8H-ZnS (P6<sub>3</sub>mc), Se<sub>S</sub> center (site 1 of 4), on 1 of 24 sublattice sites by PBE -> substitutional energy 0.26 eV
YScAlN<sub>3</sub> (P3m1), O<sub>N</sub> center (next to 3 Al and 3 Sc), on 1 of 12 sublattice sites by r2SCAN (remark: doubtful: it includes the strain energy of another functional's geometry) -> substitutional energy -2.70 eV